Ir(111)-(2×2)-O (θ = 1/4, fcc sites), Cl atom (bonded to Si, and to Ir of the surface) of intact adsorbed SiMe3Cl, adsorption density 0.98 nm⁻² by PBEsol ΔSCF on r²SCAN+rVV10 geometries (remark: its lab check passed, but had no case like this; at best metastable, as a reacted form is lower) → Cl 2p3/2 BE (vs. EF, one-point calibration to experiment) 199.20 eV
bare, unpassivated amorphous InGaZnO4, Cl atom (bonded to In, and to Zn of the surface) of intact adsorbed InCl3, adsorption density 0.86 nm⁻² by PBEsol ΔSCF on r²SCAN+rVV10 geometries (remark: its lab check passed, but had no case like this; one small patch, and a learned potential made the glass) → Cl 2p3/2 XPS peak position on a binding-energy scale zeroed at the adsorbate-free surface's vacuum level and calibrated with one measured line 204.70 eV
clean Si(100)-p(2×2) surface with asymmetric dimers, Cl atom (bonded to Si of the surface; one of 3 alike) of reacted NbCl5 (split into Cl2Nb (on Si) and 3 × Cl (on Si)), adsorption density 0.85 nm⁻² by PBEsol ΔSCF on r²SCAN+rVV10 geometries (remark: its lab check passed, but had no case like this; other products may be lower) → Cl 2p3/2 XPS peak position on a binding-energy scale zeroed at the adsorbate-free surface's vacuum level and calibrated with one measured line 203.85 eV
bare wurtzite ZnO(10-10), Cl atom (in Cl2Hf; bonded to Hf, and to Zn of the surface; one of 2 alike) of the adsorbed product of the step HfCl3* → HfCl2* + Cl* (earlier: HfCl4 dissociates at its bond to Cl), coverage 0.75 per nm² by HSE06 ΔSCF on r²SCAN+rVV10 geometries (remark: its lab check passed, but had no case like this; the product may have lower forms) → Cl 2p3/2 XPS peak position on a binding-energy scale zeroed at the adsorbate-free surface's vacuum level and calibrated with one measured line 204.10 eV
(0001)-oriented AlN with three-quarters of a monolayer of fluorine atoms, referenced to the topmost aluminum layer, Cl atom (bonded to Al of the surface) of reacted AlMe2Cl (split into C2H6Al (on Al and F) and Cl (on Al)), adsorption density 1.00 nm⁻² by HSE06 ΔSCF on r²SCAN+rVV10 geometries (remark: its lab check passed, but had no case like this; the slab has an unscreened polarization field; the slab's own field lowers the top's lines by roughly 0.55 eV against the substrate's; other products may be lower) → Cl 2p3/2 XPS peak position on a binding-energy scale zeroed at the adsorbate-free surface's vacuum level and calibrated with one measured line 204.65 eV
bare TiN(100), Cl atom (bonded to Ti of the surface) of reacted Si(nPr)Cl3 (split into C3H7Cl2Si (on Ti) and Cl (on Ti)), coverage 0.86 per nm² by r²SCAN ΔSCF on r²SCAN+rVV10 geometries (remark: its lab check passed, but had no case like this; other products may be lower) → Cl 2p3/2 BE (vs. EF, one-point calibration to experiment) 198.11 eV
α-Al2O3 (0001) (hydroxylated, bridging OH: 15.3 nm⁻²), Cl atom (bonded to Sn; accepting an H bond from O; one of 4 alike) of intact adsorbed SnCl4, adsorption density 0.73 nm⁻² by r²SCAN ΔSCF on r²SCAN+rVV10 geometries (remark: its lab check passed, but had no case like this; a bond of the surface opens) → Cl 2p3/2 XPS peak position on a binding-energy scale zeroed at the adsorbate-free surface's vacuum level and calibrated with one measured line 203.44 eV
clean Mo(110), Cl atom (bonded to 3 Mo of the surface; one of 2 alike) of the adsorbed product of the step SiH2Cl* → SiH2* + Cl* (earlier: SiH2Cl2 dissociates at its bond to Cl), adsorption density 0.89 nm⁻² by RPBE ΔSCF on r²SCAN+rVV10 geometries (remark: its lab check passed, but had no case like this; the product may have lower forms) → Cl 2p3/2 BE (vs. EF, one-point calibration to experiment) 199.39 eV
clean Ru(0001), Cl atom (bonded to Si, and to Ru of the surface; one of 2 alike) of intact adsorbed Si(nPr)Cl3, adsorption density 0.99 nm⁻² by r²SCAN ΔSCF on r²SCAN+rVV10 geometries (remark: its lab check passed, but had no case like this; at best metastable, as a reacted form is lower) → Cl 2p3/2 BE (vs. EF, one-point calibration to experiment) 200.41 eV
bare RuAl(110), Cl atom (bonded to Al and 2 Ru of the surface) of reacted BCl3 (split into BCl2 (on Ru) and Cl (on Al and Ru)), coverage 1.00 per nm² by r²SCAN ΔSCF on r²SCAN+rVV10 geometries (remark: its lab check passed, but had no case like this; other products may be lower) → Cl 2p3/2 BE (vs. EF, one-point calibration to experiment) 198.86 eV
bare Ge(100), with buckled dimers (p(2×2)), Cl atom (bonded to Ge of the surface) of reacted SiHCl3 (split into Cl2HSi (on Ge) and Cl (on Ge)), coverage 0.78 per nm² by r²SCAN ΔSCF on r²SCAN+rVV10 geometries (remark: its lab check passed, but had no case like this; other products may be lower) → Cl 2p3/2 XPS peak position on a binding-energy scale zeroed at the adsorbate-free surface's vacuum level and calibrated with one measured line 203.14 eV
bare GaN(10-10) surface, Cl atom (in C2H6ClSi; bonded to Si, and to Ga of the surface) of reacted SiMe3Cl (split into C2H6ClSi (on Ga and N) and CH3 (on Ga)), adsorption density 1.01 nm⁻² by r²SCAN ΔSCF on r²SCAN+rVV10 geometries (remark: its lab check passed, but had no case like this; other products may be lower) → Cl 2p3/2 XPS peak position on a binding-energy scale zeroed at the adsorbate-free surface's vacuum level and calibrated with one measured line 205.26 eV
clean Cu(111), Cl atom (in Cl3Si; bonded to Si, and to Cu of the surface) of reacted SiCl4 (split into Cl3Si (on Cu) and Cl (on Cu)), adsorption density 1.14 nm⁻² by RPBE ΔSCF on r²SCAN+rVV10 geometries (remark: its lab check passed, but had no case like this; other products may be lower) → Cl 2p3/2 BE (vs. EF, one-point calibration to experiment) 198.96 eV
clean monoclinic HfO2(-111) slab, Cl atom (bonded to B) of intact adsorbed BCl3, adsorption density 0.76 nm⁻² by HSE06 ΔSCF on r²SCAN+rVV10 geometries (remark: its lab check passed, but had no case like this) → Cl 2p3/2 XPS peak position on a binding-energy scale zeroed at the adsorbate-free surface's vacuum level and calibrated with one measured line 204.30 eV
gaseous aluminium trichloride dimer (Al2Cl6), Cl atom (bonded to Al; one of 4 alike), one molecule in free space by RPBE ΔSCF on r²SCAN+rVV10 geometries (remark: its lab check passed, but lacked some of these elements) → Cl 2p3/2 binding energy (referenced to the vacuum level, calibrated to one measured line) 206.06 eV, EB(Cl 2p3/2) − EB(Cl 2p3/2, Cl bonded to H in HCl gas) -1.33 eV
amorphous SiO2 with 4.1 OH per nm², Cl atom (in a molecule with no bond to the surface; bonded to 3 F) of intact adsorbed ClF3, coverage 0.69 per nm² by r²SCAN ΔSCF on r²SCAN+rVV10 geometries (remark: its lab check passed, but had no case like this; one small patch, and a learned potential made the glass; the surface is metastable, as it has a lower form; less sure, as electrons probably drifted into a level that the hole pulls down; a charge-transfer final state, so the main line may lie higher) → Cl 2p3/2 XPS peak position on a binding-energy scale zeroed at the adsorbate-free surface's vacuum level and calibrated with one measured line 211.23 eV
amorphous Si2N2O with 1.7 NH2, 3.4 OH and 3.4 NH per nm², Cl atom (no bond to the surface; accepting 2 H bonds from N, accepting an H bond from O) of reacted HCl (split into Cl (with no bond to the surface) and H (on N)), adsorption density 0.85 nm⁻² by HSE06 ΔSCF on r²SCAN+rVV10 geometries (remark: its lab check passed, but had no case like this; one small patch, and a learned potential made the glass; the surface is metastable, as it has a lower form; other products may be lower) → Cl 2p3/2 XPS peak position on a binding-energy scale zeroed at the adsorbate-free surface's vacuum level and calibrated with one measured line 201.91 eV
clean Rh(111), Cl atom (bonded to Mo) of intact adsorbed MoO2Cl2, adsorption density 1.01 nm⁻² by r²SCAN ΔSCF on r²SCAN+rVV10 geometries (remark: its lab check passed, but had no case like this; at best metastable, as a reacted form is lower; a charge-transfer final state, so the main line may lie higher) → Cl 2p3/2 BE (vs. EF, one-point calibration to experiment) 197.61 eV
bare NiAl(110), Cl atom (bonded to Al, and to Al of the surface; one of 2 alike) of intact adsorbed AlMeCl2, coverage 1.08 per nm² by PBEsol ΔSCF on r²SCAN+rVV10 geometries (remark: its lab check passed, but had no case like this) → Cl 2p3/2 BE (vs. EF, one-point calibration to experiment) 198.91 eV
C-type (bixbyite) In2O3(111) without adsorbates, Cl atom (in Cl3Hf; bonded to Hf; Cl-Hf 2.37 Å) of the adsorbed product of the step HfCl4 → HfCl3* + Cl*, adsorption density 0.56 nm⁻² by r²SCAN ΔSCF on r²SCAN+rVV10 geometries (remark: its lab check passed, but had no case like this; the product may have lower forms) → Cl 2p3/2 XPS peak position on a binding-energy scale zeroed at the adsorbate-free surface's vacuum level and calibrated with one measured line 203.06 eV
non-crystalline Si3N4 functionalized with NH2 at 4.3 groups/nm² and NH at 4.3 groups/nm², Cl atom (bonded to Si; accepting 2 H bonds from N; one of 2 alike) of intact adsorbed SiCl4, adsorption density 0.86 nm⁻² by r²SCAN ΔSCF on r²SCAN+rVV10 geometries (remark: its lab check passed, but had no case like this; one small patch, and a learned potential made the glass; the surface is metastable, as it has a lower form; a bond of the surface opens) → Cl 2p3/2 XPS peak position on a binding-energy scale zeroed at the adsorbate-free surface's vacuum level and calibrated with one measured line 201.97 eV
bare NiSi(010), in the setting Pnma, whose b is the shortest axis, Cl atom (in CH3Cl2Si; bonded to Si) of reacted SiMeCl3 (split into CH3Cl2Si (on Ni and Si) and Cl (on Si)), coverage 0.89 per nm² by r²SCAN ΔSCF on r²SCAN+rVV10 geometries (remark: its lab check passed, but had no case like this; the thin slab distorts; the surface is metastable, as it has a lower form; other products may be lower) → Cl 2p3/2 BE (vs. EF, one-point calibration to experiment) 199.49 eV
SiO2 layer on the (001) surface of silicon, added Cl atom (bonded to 1 Si at 2.06 Å; 0.8 Å into the amorphous SiO2 from the interface) at a Si dangling bond (backed by three Si, a model of the Pb1 centre) with added Cl (charge 0; at the interface) in a stack by r²SCAN ΔSCF on HSE06 geometries (remark: atoms' shifts narrowly missed their lab check; one small model of the interface) → Cl 2p3/2 binding energy relative to the Si valence band maximum, calibrated to one experimental peak 198.69 eV
bare, unpassivated (001) surface of the C54 polymorph of TiSi2, Cl atom (in Cl3Ti; bonded to Ti, and to Ti of the surface; one of 3 alike) of reacted TiCl4 (split into Cl3Ti (on Si and Ti) and Cl (on Ti)), adsorption density 0.64 nm⁻² by r²SCAN ΔSCF on r²SCAN+rVV10 geometries (remark: its lab check passed, but had no case like this; the thin slab distorts; the surface is metastable, as it has a lower form; other products may be lower) → Cl 2p3/2 BE (vs. EF, one-point calibration to experiment) 199.29 eV
clean cubic TaN(100) in a distorted geometry, Cl atom (bonded to Mo, and to Ta of the surface; one of 2 alike) of intact adsorbed MoO2Cl2, adsorption density 0.65 nm⁻² by r²SCAN ΔSCF on r²SCAN+rVV10 geometries (remark: its lab check passed, but had no case like this; the thin slab distorts; the surface is metastable, as it has a lower form; the slab is probably too thin, so it may be 0.4 eV off) → Cl 2p3/2 BE (vs. EF, one-point calibration to experiment) 199.22 eV
clean W(110), Cl atom (bonded to 3 W of the surface) of reacted MoO2Cl2 (split into ClMoO2 (on W) and Cl (on W)), adsorption density 0.88 nm⁻² by r²SCAN ΔSCF on r²SCAN+rVV10 geometries (remark: its lab check passed, but had no case like this; other products may be lower) → Cl 2p3/2 BE (vs. EF, one-point calibration to experiment) 199.55 eV
La2O3(0001) (hexagonal phase, clean surface), Cl atom (bonded to 3 La of the surface) of the adsorbed product of the step MoO2Cl2 → MoO2Cl* + Cl*, adsorption density 0.83 nm⁻² by HSE06 ΔSCF on r²SCAN+rVV10 geometries (remark: its lab check passed, but had no case like this; the product may have lower forms; a little less sure, as it converged slowly) → Cl 2p3/2 XPS peak position on a binding-energy scale zeroed at the adsorbate-free surface's vacuum level and calibrated with one measured line 203.21 eV